| Crystal | Space group | Theory | Remark | Formation energy [eV per atom] |
|---|---|---|---|---|
| Cu5AgZnO8 | Immm | MACE-MPA-0 (machine-learned potential) | - | -0.74 |
| Sr4AlGaTe8 | Pm | r²SCAN | - | -1.27 |
| Ti2InN | P63/mmc | optPBE-vdW | doubtful: it includes the strain energy of another functional's geometry | -1.12 |
| AgLaMgY | P4mm | vdW-DF-C09 | doubtful: it includes the strain energy of another functional's geometry | -0.17 |
| ZrP2O7 | Pnnm | SevenNet-0 (machine-learned potential) | - | -2.66 |
| Rb2MgZn2Se4 | C2/m | r²SCAN | - | -1.20 |
| As2BiY3 | P-3m1 | GGA-PBEsol | - | -1.36 |
| Ta5Nb3N6 | C2/m | r²SCAN | - | -1.08 |